Calculated properties

Crystal	System	Functional	Remark	Initial-state ΔBE(Ga 1s) vs. the Ga mean in the defect-free film [eV]	Defect-induced initial-state shift in the Ga 1s binding energy of the same atom [eV]
amorphous Ga2O3	Ga atom (bonded to 4 O; 3.44 Å from the defect) at an O vacancy holding one H (charge -1; as H on metal; the missing O was bonded to 3 Ga; nearest metals Ga at 1.5 Å, Ga at 1.8 Å, Ga at 2.2 Å, Ga at 3.3 Å and Ga at 3.4 Å)	r2SCAN	not checked against measurements; a learned potential made the glass; metals trap two of the electrons; without the cell's charged background, about 0.2 eV higher per unit of positive charge; with the core hole its sign may differ	-0.12	-0.14
amorphous indium-gallium oxide (1:5 In:Ga)	Ga atom (bonded to 4 O; 2.76 Å from the defect) at an O vacancy (charge 0; the missing O was bonded to 4 Ga; nearest metals Ga at 1.9 Å, Ga at 1.9 Å, Ga at 2.4 Å, Ga at 2.8 Å and Ga at 3.1 Å)	r2SCAN	not checked against measurements; a learned potential made the glass; includes a lasting rearrangement of the glass; with the core hole its sign may differ	-0.15	-0.10
amorphous gallium-zinc oxide (5:1 Ga:Zn)	Ga atom (bonded to 4 O; 3.90 Å from the defect) at an O vacancy (charge 0; the missing O was bonded to 2 Ga and 1 Zn; nearest metals Ga at 1.6 Å, Ga at 1.6 Å, Zn at 2.3 Å, Ga at 2.9 Å and Ga at 3.2 Å)	r2SCAN	not checked against measurements; a learned potential made the glass; with the core hole its sign may differ	0.08	-0.02
amorphous multicomponent oxide with In, Ga and Zn cations in a mole ratio of 1:4:1	Ga atom (bonded to 4 O; to 5 O without the defect; 2.79 Å from the defect) at interstitial H (charge -1; as a hydroxyl; nearest metals Ga at 2.2 Å, Ga at 2.7 Å, Ga at 2.7 Å, Ga at 2.8 Å and In at 3.0 Å)	r2SCAN	not checked against measurements; a learned potential made the glass; metals trap two of the electrons, and in HSE06 such forms are almost never as stable as charge +1; includes a lasting rearrangement of the glass; without the cell's charged background, about 0.2 eV higher per unit of positive charge; with the core hole its sign may differ	-0.07	0.07
amorphous gallium-zinc oxide (1:1 Ga:Zn)	Ga atom (bonded to 4 O; to 5 O without the defect; 1.97 Å from the defect) at an O vacancy (charge +2; the missing O was bonded to 2 Ga and 1 Zn; nearest metals Ga at 1.6 Å, Ga at 2.0 Å, Zn at 2.0 Å, Zn at 3.0 Å and Zn at 3.4 Å)	r2SCAN	not checked against measurements; a learned potential made the glass; includes a lasting rearrangement of the glass; without the cell's charged background, about 0.2 eV higher per unit of positive charge; with the core hole its sign may differ	-0.48	-0.02
amorphous gallium-zinc oxide (2:1 Ga:Zn)	Ga atom (bonded to 4 O; 3.93 Å from the defect) at interstitial H (charge -1; as a hydroxyl; nearest metals Zn at 2.3 Å, Ga at 2.4 Å, Ga at 2.5 Å, Zn at 2.6 Å and Ga at 3.3 Å)	r2SCAN	not checked against measurements; a learned potential made the glass; it may ionize in a larger cell; metals trap two of the electrons; without the cell's charged background, about 0.2 eV higher per unit of positive charge; with the core hole its sign may differ	-0.15	-0.41
amorphous indium-gallium oxide (1:2 In:Ga)	Ga atom (bonded to 4 O; 2.49 Å from the defect) at interstitial H (charge -1; as H on metal; nearest metals In at 1.8 Å, Ga at 2.3 Å, Ga at 2.5 Å, In at 3.0 Å and In at 3.1 Å)	r2SCAN	not checked against measurements; a learned potential made the glass; usually not the lowest form at this charge; without the cell's charged background, about 0.2 eV higher per unit of positive charge; with the core hole its sign may differ	-0.01	-0.09